First-principles data

Compound & Symmetry & Functional & Remark & Result \\
\hline
orthorhombic CaAgSb & #62 & the RPA on formation and cohesion (on r2SCAN's orbitals) & - & RPA formation energy -0.76 eV atom⁻¹; cohesive energy in the random-phase approximation 3.10 eV atom⁻¹ \\
NaLi2B3C3 & Pnma & the RPA on formation and cohesion (on r2SCAN's orbitals) & - & RPA formation energy -0.35 eV atom⁻¹; cohesive energy in the random-phase approximation 5.01 eV atom⁻¹ \\
monoclinic K$_2$Tl$_2$Bi & #15 & the RPA on formation and cohesion (on r2SCAN's orbitals) & - & RPA formation energy -0.21 eV atom⁻¹ \\
rhombohedral Al$_4$Si$_3$ & #166 & the RPA on formation and cohesion (on r2SCAN's orbitals) & - & RPA formation energy 0.16 eV atom⁻¹; cohesive energy in the random-phase approximation 3.59 eV atom⁻¹ \\
BeSi(AsO4)2 & P-4 & the RPA on formation and cohesion (on r2SCAN's orbitals) & from grey As & RPA formation energy -2.07 eV atom⁻¹ \\
trigonal Sc$_2$VON$_2$ & #164 & the RPA on formation and cohesion (on r2SCAN's orbitals) & - & RPA formation energy -2.17 eV atom⁻¹ \\
rhombohedral SrZrAs$_2$ & #166 & the RPA on formation and cohesion (on r2SCAN's orbitals) & from hcp Zr and grey As & RPA formation energy -1.27 eV atom⁻¹ \\
orthorhombic PtIn$_3$ & #71 & the RPA on formation and cohesion (on r2SCAN's orbitals) & from fcc In & RPA formation energy -0.37 eV atom⁻¹ \\